Calculated properties

Calculations on trigonal GaLa3Mg2 (P-3m1, No. 164) with r2SCAN yield an abs. cross section per particle volume (small sphere in water, 400–700 nm) of 17 μm²/μm³ and an abs. cross section per particle volume (small sphere in water, 700–1350 nm) of 4.5 μm²/μm³.